Relaxed structures from a DFT study of N on O's site next to N on O's site in In2O3 (Ia-3)

They can include metastable forms, forms that only their symmetry keeps from distorting, and reference structures, such as a clean host or a free molecule. Many lattices were held, and may come from another functional. Learned potentials proposed many of the starting structures, and made any amorphous part.

A supercell with the defect (32 In, 2 N and 46 O atoms, charge +3, net moment 1 μB), relaxed in r2SCAN:
80
Lattice="0 10.157 0 0 0 -10.157 -10.157 0 0" pbc="T T T"
In -0.046 0.116 -10.045
In -10.1 4.958 -10.044
In -2.679 7.395 -10.015
In -7.47 7.834 -10.013
O -6.528 1.32 -9.203
O -3.619 3.753 -9.203
O -8.7 6.36 -9.111
O -1.445 8.869 -9.12
O -1.017 1.501 -8.801
O -9.13 3.57 -8.801
O -1.339 6.088 -8.848
O -4.146 6.49 -8.781
O -6.004 8.742 -8.781
O -8.811 9.144 -8.844
O -3.756 0.977 -8.744
O -6.391 4.096 -8.744
In -5.074 2.537 -7.97
In -10.152 7.615 -7.916
In -2.234 0.039 -7.586
In -7.913 5.034 -7.584
In -2.875 5.079 -7.629
In -7.274 10.152 -7.628
In -10.153 2.538 -7.261
In -5.075 7.615 -7.231
O -8.819 0.943 -6.533
O -1.33 4.133 -6.533
O -6.407 6.045 -6.501
O -3.742 9.187 -6.502
O -6.044 1.418 -6.443
O -4.105 3.657 -6.442
O -9.198 6.514 -6.356
O -0.953 8.72 -6.36
O -1.423 1.354 -6.058
O -8.726 3.722 -6.056
O -3.634 6.407 -6.038
O -6.515 8.825 -6.037
In -5.06 0.015 -5.102
In -0.001 0.069 -5.094
In -7.581 2.204 -5.124
In -2.568 2.871 -5.124
In -10.148 5.008 -5.093
In -5.089 5.06 -5.102
In -7.556 7.261 -5.082
In -2.594 7.972 -5.084
O -3.631 1.333 -4.123
O -6.518 3.743 -4.123
O -1.501 6.364 -4.019
O -8.651 8.869 -4.018
O -9.154 1.454 -3.76
O -0.994 3.622 -3.76
O -6.365 0.99 -3.684
O -3.784 4.085 -3.684
O -8.821 6.021 -3.664
O -6.038 6.487 -3.725
O -4.112 8.745 -3.725
O -1.332 9.214 -3.668
In 0.001 7.618 -3.355
In -5.075 2.537 -2.903
In -7.864 0.117 -2.583
In -2.284 4.957 -2.583
In -2.895 0.022 -2.54
In -7.255 5.053 -2.54
In -10.153 2.537 -2.218
In -5.075 7.616 -2.209
O -1.339 0.992 -1.412
O -4.121 1.43 -1.352
O -6.028 3.644 -1.352
O -8.807 4.08 -1.411
O -3.556 6.114 -1.389
O -6.591 9.117 -1.388
O -8.749 1.24 -0.988
O -1.398 3.833 -0.988
O -6.416 6.382 -0.965
N -0.381 7.179 -1.028
N -9.725 8.038 -1.024
O -3.731 8.848 -0.965
In -5.117 0.031 -0.009
In -2.568 2.215 -0.014
In -7.579 2.858 -0.014
In -5.03 5.041 -0.01

A supercell with the defect (32 In, 2 N and 46 O atoms, charge +3, net moment 1 μB), relaxed in HSE06:
80
Lattice="0 10.157 0 0 0 -10.157 -10.157 0 0" pbc="T T T"
In -0.038 0.146 -10.027
In -10.097 4.956 -10.028
In -2.709 7.395 -9.993
In -7.462 7.834 -9.996
O -6.529 1.323 -9.194
O -3.622 3.757 -9.193
O -1.432 8.866 -9.167
O -8.681 6.356 -9.078
O -1.348 6.1 -8.852
O -1.028 1.506 -8.795
O -9.13 3.568 -8.798
O -4.159 6.488 -8.769
O -6.01 8.751 -8.771
O -8.819 9.157 -8.844
O -3.757 0.986 -8.745
O -6.391 4.086 -8.734
In -5.073 2.537 -7.959
In -10.148 7.616 -7.927
In -7.279 0.002 -7.621
In -2.238 0.034 -7.597
In -7.908 5.033 -7.573
In -2.877 5.081 -7.621
In -0.001 2.544 -7.256
In -5.089 7.617 -7.222
O -8.824 0.958 -6.532
O -1.331 4.13 -6.533
O -6.412 6.049 -6.484
O -3.751 9.189 -6.505
O -6.054 1.422 -6.435
O -4.101 3.659 -6.433
O -9.205 6.527 -6.351
O -0.97 8.729 -6.388
O -1.432 1.354 -6.068
O -8.729 3.728 -6.059
O -3.646 6.411 -6.043
O -6.52 8.827 -6.036
In -5.065 0.02 -5.098
In -0.007 0.077 -5.106
In -7.587 2.212 -5.117
In -2.569 2.869 -5.12
In -10.151 5.014 -5.096
In -5.092 5.061 -5.093
In -7.566 7.263 -5.078
In -2.607 7.978 -5.095
O -3.637 1.336 -4.113
O -6.521 3.746 -4.11
O -1.512 6.367 -4.037
O -8.668 8.875 -4.03
O -9.156 1.457 -3.761
O -1.001 3.626 -3.762
O -6.37 0.998 -3.682
O -3.787 4.083 -3.679
O -8.83 6.031 -3.67
O -6.049 6.489 -3.716
O -4.111 8.75 -3.722
O -1.346 9.222 -3.692
In -0.024 7.632 -3.378
In -5.079 2.54 -2.897
In -7.867 0.111 -2.591
In -2.287 4.963 -2.589
In -2.897 0.026 -2.536
In -7.264 5.058 -2.535
In -10.153 2.542 -2.222
In -5.08 7.621 -2.207
O -1.336 0.995 -1.404
O -8.805 4.071 -1.401
O -3.542 6.12 -1.375
O -6.594 9.123 -1.381
O -4.114 1.433 -1.348
O -6.033 3.647 -1.346
N -0.212 7.053 -1.104
N -9.582 7.924 -1.076
O -8.752 1.234 -0.997
O -1.393 3.84 -0.996
O -6.406 6.386 -0.962
O -3.742 8.847 -0.964
In -5.122 0.038 -0.006
In -2.57 2.225 -0.014
In -7.578 2.858 -0.009
In -5.038 5.038 0

A supercell with the defect (32 In, 2 N and 46 O atoms, charge +3, net moment 1 μB), relaxed in PBEsol:
80
Lattice="0 10.157 0 0 0 -10.157 -10.157 0 0" pbc="T T T"
In -0.047 0.113 -10.049
In -10.099 4.962 -10.049
In -2.676 7.39 -10.017
In -7.474 7.84 -10.016
O -6.527 1.321 -9.2
O -3.622 3.752 -9.199
O -8.701 6.364 -9.11
O -1.445 8.867 -9.118
O -1.018 1.498 -8.802
O -9.13 3.576 -8.802
O -1.337 6.088 -8.845
O -4.143 6.487 -8.781
O -6.006 8.744 -8.781
O -8.813 9.145 -8.84
O -3.754 0.981 -8.747
O -6.393 4.094 -8.746
In -5.074 2.537 -7.971
In -10.153 7.615 -7.918
In -2.233 0.038 -7.587
In -7.915 5.036 -7.585
In -2.874 5.079 -7.628
In -7.274 10.151 -7.626
In -10.153 2.538 -7.262
In -5.075 7.615 -7.231
O -8.817 0.946 -6.531
O -1.331 4.128 -6.532
O -6.407 6.046 -6.499
O -3.742 9.185 -6.501
O -6.046 1.415 -6.444
O -4.103 3.659 -6.443
O -9.195 6.512 -6.359
O -0.955 8.721 -6.363
O -1.419 1.352 -6.061
O -8.728 3.723 -6.06
O -3.635 6.408 -6.041
O -6.514 8.823 -6.039
In -5.06 0.015 -5.103
In -10.155 0.064 -5.095
In -7.582 2.204 -5.125
In -2.566 2.87 -5.125
In -10.149 5.011 -5.093
In -5.089 5.06 -5.103
In -7.558 7.259 -5.081
In -2.591 7.973 -5.084
O -3.633 1.333 -4.12
O -6.517 3.742 -4.12
O -1.501 6.363 -4.02
O -8.65 8.868 -4.017
O -9.153 1.452 -3.761
O -0.995 3.623 -3.761
O -6.366 0.994 -3.691
O -3.784 4.081 -3.69
O -8.82 6.022 -3.665
O -6.04 6.484 -3.724
O -4.109 8.747 -3.724
O -1.332 9.212 -3.669
In 0.001 7.617 -3.341
In -5.075 2.537 -2.905
In -7.863 0.118 -2.583
In -2.285 4.955 -2.584
In -2.897 0.022 -2.54
In -7.253 5.053 -2.539
In -10.153 2.537 -2.218
In -5.075 7.616 -2.209
O -1.342 0.995 -1.412
O -4.12 1.428 -1.352
O -6.028 3.646 -1.352
O -8.805 4.078 -1.411
O -3.559 6.111 -1.386
O -6.588 9.121 -1.386
O -8.751 1.243 -0.991
O -1.397 3.831 -0.992
O -6.415 6.386 -0.968
N -0.387 7.178 -1.01
N -9.725 8.04 -1.005
O -3.732 8.845 -0.969
In -5.116 0.032 -0.008
In -2.568 2.216 -0.015
In -7.579 2.859 -0.015
In -5.031 5.041 -0.009

A supercell with the defect (32 In, 2 N and 46 O atoms, charge +3, net moment 1 μB), relaxed in RPBE:
80
Lattice="0 10.157 0 0 0 -10.157 -10.157 0 0" pbc="T T T"
In -0.042 0.112 -10.049
In -10.104 4.963 -10.05
In -2.673 7.394 -10.019
In -7.475 7.837 -10.018
O -6.539 1.317 -9.205
O -3.609 3.757 -9.205
O -8.695 6.357 -9.114
O -1.449 8.874 -9.12
O -1.014 1.51 -8.806
O -9.133 3.564 -8.806
O -1.336 6.087 -8.838
O -4.152 6.495 -8.788
O -5.995 8.737 -8.788
O -8.813 9.145 -8.834
O -3.76 0.973 -8.742
O -6.387 4.102 -8.741
In -5.074 2.537 -7.977
In -10.152 7.615 -7.915
In -2.231 0.043 -7.585
In -7.917 5.031 -7.584
In -2.875 5.082 -7.629
In -7.271 10.149 -7.629
In -10.153 2.538 -7.256
In -5.075 7.615 -7.229
O -8.825 0.936 -6.542
O -1.323 4.139 -6.542
O -6.405 6.043 -6.51
O -3.744 9.187 -6.512
O -6.039 1.424 -6.441
O -4.109 3.65 -6.44
O -9.201 6.521 -6.35
O -0.949 8.711 -6.353
O -1.428 1.35 -6.051
O -8.719 3.724 -6.051
O -3.623 6.401 -6.036
O -6.526 8.829 -6.035
In -5.059 0.013 -5.104
In -10.155 0.062 -5.089
In -7.581 2.196 -5.124
In -2.568 2.878 -5.124
In -10.15 5.011 -5.088
In -5.09 5.06 -5.105
In -7.561 7.257 -5.08
In -2.589 7.974 -5.083
O -3.622 1.33 -4.126
O -6.528 3.744 -4.126
O -1.511 6.362 -4.023
O -8.64 8.868 -4.02
O -9.155 1.461 -3.762
O -0.993 3.613 -3.762
O -6.361 0.981 -3.677
O -3.788 4.094 -3.676
O -6.035 6.492 -3.73
O -4.114 8.738 -3.731
O -8.828 6.013 -3.645
O -1.324 9.22 -3.649
In -10.156 7.617 -3.338
In -5.075 2.537 -2.911
In -7.87 0.111 -2.577
In -2.277 4.962 -2.578
In -2.896 0.023 -2.54
In -7.252 5.052 -2.539
In -10.152 2.537 -2.216
In -5.074 7.615 -2.208
O -1.331 0.986 -1.422
O -4.123 1.44 -1.35
O -8.815 4.086 -1.421
O -3.561 6.117 -1.394
O -6.584 9.114 -1.393
O -6.024 3.634 -1.35
O -8.739 1.239 -0.982
O -1.408 3.835 -0.983
O -6.428 6.377 -0.969
N -0.393 7.178 -1.018
N -9.726 8.044 -1.015
O -3.718 8.854 -0.969
In -5.12 0.033 -0.016
In -2.566 2.212 -0.018
In -7.581 2.863 -0.017
In -5.027 5.04 -0.016
